With CHGNet 0.3.0 (machine-learned potential), we obtain for In4P3As (space group R3m) (+2.25% shear strain between [1-100] and [0001]) an E_strained − E_unstrained of 0.260 meV/atom and a shear component of the stress tensor of 0.118 GPa.
Calculations on Pb2ZrTiO6 (PZT 50/50) (space group I4mm) (+1.6% uniaxial deformation along [001]) with DFT (PBE) yield a volume of 14.3 Å3/atom.
Calculations on Ge2Sb2Te5 (GST-225) (space group Cm) (biaxially strained by +3.6% in the (100) plane) with DFT (r2SCAN) (remark: doubtful) yield an E_strained − E_unstrained of 15.37 meV/atom.
With DFT (PBEsol), we obtain for O5VW (space group I4mm) (at 2.5 GPa) a volume of 16.2 Å3/atom.